Calculated properties

compound, space group, system, functional, remark, Fermi-contact hyperfine coupling a for silicon-29 [MHz], anisotropic ²⁹Si hyperfine constant b (A∥ = a + 2b) [MHz]
beta-Si3N4, P63/m, "Ti on Si's site next to a vacancy of N, charge 0, spin 1/2, on the N site with 3 Si at a mean 1.73 Å, about Cs symmetry, nucleus: Si with 3 N at 1.75 Å, 2.77 Å from the atom with the most spin", PBEsol on HSE06 geometries, the isotropic part lacks core polarization, -187, -11.9
3C-SiC, -, "vacancy–O complex (VSi–OC), 3C polytype, charge -1, spin 1/2, about Cs symmetry, nucleus: Si with 4 C at 1.88 to 1.89 Å, 4.63 Å from the atom with the most spin, mean of 2 alike", HSE, the isotropic part lacks core polarization, -5.35, -1.10
zinc-blende SiGe, F-43m, "interstitial Ge, an ordered alloy, charge +1, spin 1/2, about Cs symmetry, nucleus: Si with 2 Si at 2.44 Å and 4 Ge at 2.47 to 2.62 Å, part of the defect and with the most spin", HSE, this charge is never the stable one; the isotropic part lacks core polarization, -110, -37.2
Si, -, "F–As complex (F_i–As_Si), charge +1, spin 1/2, about Cs symmetry, nucleus: Si with 3 Si at 2.34 to 2.35 Å and 1 As at 2.39 Å, 3.44 Å from the atom with the most spin", PBEsol on HSE06 geometries, this charge is never the stable one; probably depends on the cell's size; the isotropic part lacks core polarization, -19.0, 0.17
quartz (SiO2), P3221, "substitutional Cu impurity at the Si site (CuSi), charge -2, spin 1/2, about C2 symmetry, nucleus: Si with 4 O at 1.55 to 1.65 Å, 3.12 Å from the atom with the most spin, mean of 2 alike", DD-PBE0 on HSE06 geometries, the isotropic part lacks core polarization, 1.83, 0.48